Computed values

Q: What does PBE0-D3(BJ)//ωB97X-D3(BJ) give for the gas-phase ion-pair formation e⁻ + MoCpF2 → MoF2⁺ + Cp⁻ + e⁻ (remark: not checked against measurements; a ground state's spin is unsure)?
A: The thermochemical threshold at 0 K is 10.58 eV.